Compound	Space group	System	Method	Remark	Isotropic component of the aluminum-27 hyperfine interaction [MHz]	Axial part b of the aluminum-27 hyperfine interaction (A∥ = A_iso + 2b) [MHz]
wurtzite AlN	P63mc	Mg on Al's site next to Mg on Al's site, charge -1, spin 1/2, about Cs symmetry, nucleus: Al with 4 N at 1.86 to 1.89 Å, 1.86 Å from the atom with the most spin, mean of 2 alike	PBEsol on HSE06 geometries	the isotropic part lacks core polarization	-18.5	0.52
theta-Al2O3	C2/m	vacancy of O next to interstitial H, charge 0, spin 1/2, on the O site with 3 Al at a mean 1.79 Å, about Cs symmetry, nucleus: Al with 1 H at 1.72 Å and 5 O at 1.85 to 2.01 Å, 3.37 Å from the atom with the most spin	r2SCAN on HSE06 geometries	this charge is never the stable one; the isotropic part lacks core polarization	241	13.9